First-principles data

Formula & Case & Functional & Remark & Result \\
\hline
decomposition of SiH3CH3* to SiH2CH3* + H* over Co/Si-terminated CoSi(100) in the presence of coadsorbed PF3 (4.3 nm⁻²) & 1.17 nm² cell & RPBE//rev-vdW-DF2 & - & E_TS − E_IS, with the adsorbed reactant as initial state 0.29 eV; reverse E_a relative to isolated adsorbed products 0.08 eV; TS energy vs. gas-phase reactant 0.26 eV; transition-state destabilisation relative to the clean surface, both energies referenced to the gas (positive = less stable) 0.55 eV \\
the reaction WO2Cl2* → WO2Cl* + Cl* on Si-terminated tetragonal WSi2(112) precovered with 8.0 Cl per nm² & 1.24 nm² cell & RPBE//rev-vdW-DF2 & the surface itself rearranges; the layer rearranges into a higher form than its reference, and a lower one may exist; an adsorbed state may be short-lived; the layer has a lower arrangement that the search missed; the saddle has no imaginary mode on a rigid slab; may include a further rebuilding of the surface; the reactant is unbound in this method, so this means little & E_TS − E_IS, with the adsorbed reactant as initial state 0.16 eV \\